| compound | symmetry | theory | result | lab value |
|---|---|---|---|---|
| Na₂TiO₃ | #36 | r2SCAN | ρ_calc 2.72 g cm⁻³; decomposition energy (negative if stable) 34 meV/atom; E_coh 5.19 eV per atom | Na2TiO3 (phase not stated): density = 3.19 g/cm³ |
| Na2Hg2MnS4 | P42/n | PBE | ρ_calc 3.92 g cm⁻³; decomposition energy (negative if stable) 73 meV/atom; E_coh 2.63 eV per atom | - |
| rock salt MoH | - | r2SCAN | ρ_calc 9.24 g cm⁻³; decomposition energy (negative if stable) 61 meV/atom; E_coh 3.92 eV per atom; density of states at the Fermi level 0.47 per eV per atom | - |
| cubic ZnIn₂S₄ | #227 | r2SCAN | ρ_calc 4.67 g cm⁻³; decomposition energy (negative if stable) 0 meV/atom; E_coh 3.41 eV per atom | density = 4.74 g/cm³ (spinel, prepared at 40 kbar and 670 K, quenched) |